Crystal & Case & Functional & Remark & Result \\
\hline
Mo native oxide, modeled as a-MoO3 with 4.1 OH/nm² & reaction Ru(dmbd)(CO)3 → C9H9O3Ru* + H* (by C-H scission; Ru(dmbd)(CO)3 = tricarbonyl(2,3-dimethylbutadiene)ruthenium), 1.46 nm² cell & r2SCAN+rVV10 & not checked against measurements; one patch of a glass that a learned potential made & reaction energy to the adsorbed products, relative to the separated reactants -0.72 eV \\
CH3C(CH2)(CH3)N* → CH3C(CH)(CH3)N* + H* on the Si-terminated (10-11) surface of hexagonal MoSi2 & - & rev-vdW-DF2 & not checked against measurements & reaction energy with each species adsorbed separately -0.30 eV \\
*CH3NH → *CH3 + *NH on the Si-terminated (111) facet of CoSi2 & - & optB88-vdW//rev-vdW-DF2 & not checked against measurements & reaction energy with each species adsorbed separately 0.33 eV \\
clean W(110) surface & reaction SiH3(NiPr2) → SiH2(NiPr2)* + H* (SiH3(NiPr2) = (diisopropylamino)silane) at a full inhibitor layer of (dimethylamino)trimethylsilane (bound by SiMe3(NMe2) → SiC5H14N* + ½ H2; 2.0 per nm²), 1.48 nm² cell & r2SCAN+rVV10 & not checked against measurements; other bonds change too; the inhibitors move aside, over an unknown barrier & reaction energy to the adsorbed products, relative to the separated reactants -2.88 eV \\
the reaction Ta(N(CH3)2)(NH2)* + H* → Ta(NH2)* + HN(CH3)2* on N-terminated ε-TaN(10-11) & - & optB88-vdW//rev-vdW-DF2 & this method puts whole depositions too far uphill & reaction energy with each species adsorbed separately 1.09 eV \\
CCH2OH* → CCHOH* + H* on Ru(0001) & - & r2SCAN+rVV10//rev-vdW-DF2 & not checked against measurements & reaction energy with each species adsorbed separately -0.45 eV \\
reaction Al(N(CH3)2)2(CH3)* → Al(N(CH3)2)(CH3)* + N(CH3)2* on Al-terminated Al3Ta(110) & - & rev-vdW-DF2 & this method puts whole depositions too far uphill & reaction energy with each species adsorbed separately 0.30 eV \\
IrH(PF3)* → IrH* + PF3* on Ir(111) & - & r2SCAN+rVV10//rev-vdW-DF2 & this method puts whole depositions too far uphill & reaction energy with each species adsorbed separately -0.07 eV \\